| Compound | Space group | lab value | Theory | Result |
|---|---|---|---|---|
| MnCr2VO8 | Imm2 | - | r2SCAN+U | theoretical density 4.89 g/cm3; energy relative to competing phases 32 meV/atom; total DOS at the Fermi energy 0.11 per eV per atom |
| SrIr2 | P63/mmc | - | r2SCAN | theoretical density 13.79 g/cm3; energy of cohesion 5.67 eV atom⁻¹; total DOS at the Fermi energy 0.74 per eV per atom |
| chromium(III) oxyhydroxide | Pmn2<sub>1</sub>, #31 | CrO(OH) (bracewellite, Pnma): density = 4.47 g/cm³ (single crystal) | r2SCAN+rVV10 | theoretical density 4.57 g/cm3; energy relative to competing phases -27 meV/atom; energy of cohesion 4.93 eV atom⁻¹ |
| SrSi6 | Cmcm | - | r2SCAN | theoretical density 3.15 g/cm3; energy relative to competing phases 105 meV/atom; energy of cohesion 4.33 eV atom⁻¹; total DOS at the Fermi energy 0.26 per eV per atom |